DFT results

Ca2PbI6 in No. 162, neutral vacancy on the Ca sublattice, 27 atoms/cell | mBEEF (remark: doubtful) | total spin moment ms of the cell 1.998 μ_B